{"compound": "Zr5CoAu2", "space_group": "No. 55", "method": "DFT (r2SCAN)", "formation enthalpy [eV atom⁻¹]": -0.36}
{"compound": "BaSrPd4In2", "space_group": "No. 187", "method": "DFT (r2SCAN)", "formation enthalpy [eV atom⁻¹]": -0.69}
{"compound": "Eu3PaO6", "space_group": "No. 148", "method": "DFT (r2SCAN)", "formation enthalpy [eV atom⁻¹]": -3.54}
{"compound": "YMnGa6", "space_group": "No. 123", "method": "DFT (r2SCAN)", "formation enthalpy [eV atom⁻¹]": -0.32}
{"compound": "C12H4N2S2", "space_group": "No. 2", "method": "r²SCAN+rVV10", "formation enthalpy [eV atom⁻¹]": 0.27}
{"compound": "Zr6ZnTe2", "space_group": "P-62m", "method": "DFT (r2SCAN)", "formation enthalpy [eV atom⁻¹]": -0.61}
{"compound": "C6H8Cu2Mo3N6O10", "space_group": "No. 2", "method": "r²SCAN+rVV10", "formation enthalpy [eV atom⁻¹]": -0.78}
{"compound": "Ta2WCo9", "space_group": "No. 123", "method": "DFT (r2SCAN)", "formation enthalpy [eV atom⁻¹]": -0.01}
{"compound": "Ti2CuGe2", "space_group": "No. 12", "method": "DFT (r2SCAN)", "formation enthalpy [eV atom⁻¹]": -0.48}
{"compound": "C14H15NO2S2", "space_group": "No. 4", "method": "r²SCAN+rVV10", "formation enthalpy [eV atom⁻¹]": -0.08}
{"compound": "Cs3Ag2Br2Cl3", "space_group": "No. 139", "method": "r²SCAN+rVV10", "formation enthalpy [eV atom⁻¹]": -1.54}
{"compound": "ScPd3Ga2", "space_group": "No. 194", "method": "DFT (r2SCAN)", "formation enthalpy [eV atom⁻¹]": -0.82}
{"compound": "BaSrGa2Al2", "space_group": "No. 99", "method": "DFT (r2SCAN)", "formation enthalpy [eV atom⁻¹]": -0.45}
{"compound": "KZn2AcF8", "space_group": "I-4", "method": "DFT (r2SCAN)", "formation enthalpy [eV atom⁻¹]": -3.28}
{"compound": "Ba2SrCaAu", "space_group": "P4/mmm", "method": "DFT (r2SCAN)", "formation enthalpy [eV atom⁻¹]": -0.33}
{"compound": "La4RhBr5", "space_group": "No. 12", "method": "r²SCAN+rVV10", "formation enthalpy [eV atom⁻¹]": -1.76}
{"compound": "C8H8Br2Pt", "space_group": "P21/c", "method": "r²SCAN+rVV10", "formation enthalpy [eV atom⁻¹]": 0.00}
{"compound": "In2TeO6", "space_group": "No. 136", "method": "DFT (r2SCAN)", "formation enthalpy [eV atom⁻¹]": -1.56}
{"compound": "FrLiLa2O4", "space_group": "No. 63", "method": "DFT (r2SCAN)", "formation enthalpy [eV atom⁻¹]": -2.90}
{"compound": "Sr3IrZn2", "space_group": "No. 62", "method": "DFT (r2SCAN)", "formation enthalpy [eV atom⁻¹]": -0.31}
{"compound": "TiAuZn", "space_group": "No. 194", "method": "DFT (r2SCAN)", "formation enthalpy [eV atom⁻¹]": -0.40}
{"compound": "Ti4Mo3", "space_group": "No. 12", "method": "DFT (r2SCAN)", "formation enthalpy [eV atom⁻¹]": -0.10}
{"compound": "Nb2CoP", "space_group": "No. 11", "method": "DFT (r2SCAN)", "formation enthalpy [eV atom⁻¹]": -0.70}
{"compound": "NaLiOsBr6", "space_group": "No. 163", "method": "r²SCAN+rVV10", "formation enthalpy [eV atom⁻¹]": -0.88}
{"compound": "Cs2LaPrS4", "space_group": "No. 10", "method": "r²SCAN+rVV10", "formation enthalpy [eV atom⁻¹]": -2.16}
{"compound": "YNiGa2", "space_group": "No. 63", "method": "DFT (r2SCAN)", "formation enthalpy [eV atom⁻¹]": -0.69}
{"compound": "Rb2ThBr4Cl2", "space_group": "C2/m", "method": "r²SCAN+rVV10", "formation enthalpy [eV atom⁻¹]": -2.17}
{"compound": "LaY2SnN", "space_group": "No. 123", "method": "DFT (r2SCAN)", "formation enthalpy [eV atom⁻¹]": -1.14}
{"compound": "Sr2Cr2O5N", "space_group": "No. 123", "method": "r²SCAN+U", "formation enthalpy [eV atom⁻¹]": -2.22}
{"compound": "Li3PrBi2", "space_group": "No. 164", "method": "DFT (r2SCAN)", "formation enthalpy [eV atom⁻¹]": -0.85}
{"compound": "TlMnSbS3", "space_group": "No. 11", "method": "r²SCAN+rVV10", "formation enthalpy [eV atom⁻¹]": -0.59}
{"compound": "Ca4PtGa3", "space_group": "No. 25", "method": "DFT (r2SCAN)", "formation enthalpy [eV atom⁻¹]": -0.67}